{"compound": "zircon-type HfSiO₄", "system": "(F_O + V_O) complex, charge 0, spin 1/2, about Cs symmetry, nucleus: Hf with 7 O at 2.08 to 2.27 Å, 2.98 Å from the atom with the most spin", "method": "HSE06", "remark": "hardly checked against measurements for such a metal; this charge is never the stable one; the orbital term is left out, and may be large; the isotropic part lacks core polarization", "¹⁷⁷Hf principal hyperfine coupling constant (smallest in magnitude) [MHz]": 42.6, "¹⁷⁷Hf HFC principal value Aii (second largest in magnitude) [MHz]": 43.4, "¹⁷⁷Hf principal hyperfine coupling constant (largest in magnitude) [MHz]": 50.8}
{"compound": "NiSi", "space_group": "Pnma", "system": "Rh randomly substituted for Ni, 3.1 per 100 lattice sites, or 6% of the Ni sites", "method": "PBEsol", "RMS atomic displacement from lattice sites [Å]": 0.03, "largest principal strain against the perfect crystal at equal volume, in any cell, uncertain by up to 2 points [%]": 1.2}
{"compound": "adsorbate-free β-Ga₂O₃(010) surface", "system": "band of the symmetric C-H stretch of CH3 bonded to Si (3 modes per cell) at the reacting site after the step SiMe3(NMe2) → SiMe3* + NMe2*, 1.4 nm² cell", "method": "PBEsol", "remark": "such values missed their lab check in r2SCAN+rVV10; the product may have lower forms", "intensity-weighted ⟨ν̃_harm⟩ [cm⁻¹]": 2882}
{"compound": "amorphous InGaO_x (In/Ga = 2/1)", "system": "O atom (bonded to 4 In at 2.08 to 2.25 Å), defect-free, quenched sample 4", "method": "r²SCAN with semicore states", "remark": "such values missed their lab check; a learned potential made the glass", "oxygen-17 quadrupolar coupling C_Q [MHz]": -1.40}
{"compound": "surface-bound Al(CH₂CHCH₂)(C₂H₅)₂ on aluminum-terminated Ni₂Al₃(10-11)", "method": "optB88-vdW//rev-vdW-DF2", "remark": "the same calculation in rev-vdW-DF2 missed its lab check on binding energies", "harmonic free energy of adsorption at 10 Pa and 200 °C [eV]": -0.96, "harmonic free energy of adsorption at 10 Pa and 300 °C [eV]": -0.65, "harmonic free energy of adsorption at 10 Pa and 400 °C [eV]": -0.35}
{"compound": "a Si vacancy near the interface of SiO2 on Si(111)", "system": "4.7 Å into the Si from interface 2, at a site bonded to 4 Si, Fermi level at the VBM of Si, against Si", "method": "r2SCAN", "remark": "one site in one model; not checked against measurements", "ΔEf, charge state +1 [eV]": 3.69, "ΔEf, charge state 0 [eV]": 3.47, "ΔEf, charge state -1 [eV]": 4.11, "ΔEf, charge state -2 [eV]": 5.24}
{"compound": "monoclinic ZrO₂", "system": "point defect As_O, on the O site with 4 Zr neighbours at a mean 2.21 Å, net spin 0 μB at charge +3 and 1 μB at charge +2, in a metastable form at charge +2", "method": "r²SCAN + one-dimensional multiphonon theory with HSE06 coupling", "remark": "it has rearranged away from the named sites; one charge is never the lowest (negative U); from an extrapolated curve; near or past the s-wave limit, so it only shows fast capture; such values missed their lab check badly, and real capture can be far faster", "electron capture cross-section σn at 300 K via direct multiphonon emission, defect charge q = +3 before capture [cm²]": 7.1e-13}
{"compound": "Si₃N₄/GaN system (polar GaN orientations)", "system": "N vacancy (charge +3; 5.3 Å into the amorphous Si3N4 from the interface at the N face (000-1) of GaN; nearest its centre are Si at 1.9 Å, N at 2.3 Å and N at 2.3 Å) in a stack", "method": "PBEsol on HSE06 geometries", "remark": "atoms' shifts narrowly missed their lab check; one small model of the interface; includes a wider rearrangement of the stack", "defect-induced initial-state N 1s core-level shift for one atom 3.1 Å from the defect center [eV]": 0.99, "defect-induced initial-state Si 2p core-level shift for one atom 3.1 Å from the defect center [eV]": 0.63, "defect-induced initial-state N 1s core-level shift for one atom 3.2 Å from the defect center [eV]": 0.25, "defect-induced initial-state Si 2p core-level shift for one atom 3.4 Å from the defect center [eV]": 0.51, "defect-induced initial-state N 1s core-level shift for one atom 3.4 Å from the defect center [eV]": 2.34}